Simulation summary

Calculations on layered hexagonal (held flat) GaN with Zn on 4.17% of the cation sites and Ti on 4.17% of the cation sites (stress-free, one quasi-random Ga44Zn2Ti2N48 cell) with r2SCAN (remark: not checked against measurements) yield an energy relative to the wurtzite phase of 442.2 meV per formula unit. With RPBE//r2SCAN+rVV10, we obtain for the reaction Hf* + 4 F* + SiH4(g) → Hf vacancy + HfHF3(g) + SiH3F(g) at a top Hf atom (originally bonded to 6 F) on HfF4(100) slab (in-plane supercell area: 1.52 nm2) (remark: r2SCAN+rVV10 missed its lab check on which materials etch) an overall reaction energy per atom removed of 1.82 eV. Calculations on an In atom (bonded to 4 O; to 5 O without the defect; 2.58 Å from the defect) at an O vacancy (charge 0; the missing O was bonded to 2 In and 1 Ga; nearest metals Ga at 1.2 Å, In at 1.8 Å, In at 2.6 Å, Ga at 3.3 Å and Zn at 3.6 Å) in a-InGaZnO4 at a low density of 5.53 g/cm³ with HSE06 on r2SCAN geometries (remark: such values missed their lab check, which had only other elements; a learned potential made the glass; the sign means little, as η is near 1) yield a quadrupole coupling C_Q of ¹¹⁵In of -162 MHz. With transition-state theory on ωB97M-V//r2SCAN+rVV10, we obtain for the reaction [C2H3O2]* + Ti(NMe2)4 → NMe2* + [C2H3O2]Ti(NMe2)3 (Ti(NMe2)4 = tetrakis(dimethylamido)titanium) at a full inhibitor layer of acetic acid (bound by AcOH + OH* → C2H3O2* + H2O; 3.4 per nm²) on amorphous SiO2 with 4.1×10¹⁴ OH/cm² (at a gas pressure of 10 Pa, in a 1.45 nm² simulation cell) (remark: not checked against measurements; from a constrained structure, not a true saddle; one patch of a glass that a learned potential made; the slab has a lower form; with estimated vibrations) a Arrhenius activation energy of the reaction from the adsorbed state (250 °C) of 0.68 eV, a log10 of the rate constant of the reaction from the adsorbed state in s⁻¹ (250 °C) of 1.8, a log10 of the reverse rate constant in s⁻¹ (250 °C) of 10.9 and a log10 of the reaction probability per collision (250 °C) of -10.2. With HSE06 + Boltzmann transport with a constant mean free path, we obtain for rhombohedral Sr5Al9 [R-3m] (structure optimized with r2SCAN) (remark: not checked against measurements) a transverse orbital magnetoresistance Δρ/ρ (averaged over three axes, with field times mean free path at 100 T nm) of 3.9 %, a transverse orbital magnetoresistance Δρ/ρ (averaged over three axes, with field times mean free path at 1000 T nm) of 110 %, a longitudinal orbital magnetoresistance Δρ/ρ (averaged over three axes, with field times mean free path at 100 T nm) of 2.2 % and a longitudinal orbital magnetoresistance Δρ/ρ (averaged over three axes, with field times mean free path at 1000 T nm) of 32 %. Calculations on Ba-substituted perovskite SrTiO3 (3 Ba on Sr sites per 4 formula units) (min-energy config. found, stress = 0, SG Pm, axes apc ≤ bpc ≤ cpc) with PBEsol (remark: not checked against measurements; a lower form of the perovskite cell exists; omits the quantum motion that keeps real SrTiO3 non-polar; includes local shifts around the defects) yield a mean polar displacement of Ti along a of 0.083 Å, a mean polar displacement of Ti along b of 0.093 Å and a mean polar displacement of Ti along c of 0.093 Å. Calculations on a near-interface dangling-bond defect on a Si atom bonded to three other Si atoms, in HfO2/SiO2 on (001) silicon (0.6 Å into the Si from interface 4, the lower (001) face of Si against SiO2, total charge 0, reaction: Si• + H2 → Si-H + H) with HISS (remark: one path at one site in one model; the released atom ends up bonded, not free; an end point may not be fully relaxed; more than one step, with one saddle converged; the same calculation in HSE06 missed its lab check) yield a forward barrier of 1.08 eV. With PBEsol + Landauer transport, we obtain for a Σ5 (001) coincidence-site-lattice twist boundary decorated with tantalum in body-centred cubic molybdenum (substituted for Mo, areal solute concentration 1.01 atoms/nm²) (remark: the same calculation in r2SCAN missed its lab check on pure metals' clean boundaries; may not be converged) a specific resistance added to the clean boundary's of 0.010 fΩ m², a specific resistance of 1.08 fΩ m², a mean electron reflection probability of 57.9 % and a Landauer conductance per area of 0.5355 ×10¹⁵ S/m².